We ran r²SCAN on Y$_2$Ru (I4/mcm, No. 140) and found that its absorption of a small sphere in water (400 to 700 nm) is 14 μm²/μm³ and its absorption of a small sphere in water (700 to 1350 nm) is 5.8 μm²/μm³. When Sr$_2$ScPd$_4$Sb$_3$ (P$\bar{4}$m2, No. 115) is calculated with r²SCAN, the absorption of a small sphere in water (400 to 700 nm) is 21 μm²/μm³ and the absorption of a small sphere in water (700 to 1350 nm) is 8.6 μm²/μm³.